DFT results

Crystal  Space group  Case  Theory  Remark  Result
CsMg<sub>3</sub>ZnPAs<sub>2</sub>  Pmm2, No. 25  -  vdW-DF3-opt1  -  average volume per atom 24 A^3/atom
Pb<sub>2</sub>GeSiO<sub>8</sub>  C2/m, No. 12  -  r2SCAN meta-GGA  -  theoretical energy gap 0.3 eV
Mg<sub>2</sub>PdO<sub>4</sub>  Cmmm, No. 65  -  r2SCAN+D3(BJ)  without LO-TO splitting  highest Γ-point phonon frequency 612 cm^-1
CsInI₂  R3̄m  -  r2SCAN meta-GGA  without LO-TO splitting  highest Γ-point phonon frequency 70 cm^-1
LiAgSe  F-43m, No. 216  -  DFT (PBEsol)  without LO-TO splitting  highest Γ-point phonon frequency 237 cm^-1
TiZrTaS<sub>6</sub>  P3m1, No. 156  -  HSE06+D3(BJ)  -  theoretical energy gap 0.0 eV
HgC2N2S2  P-1  on the lattice of MnC2N2S2  HSE06 hybrid DFT  -  theoretical energy gap 3.2 eV
MgZn3SSe3  Cm  -  DFT-LDA  -  average volume per atom 22 A^3/atom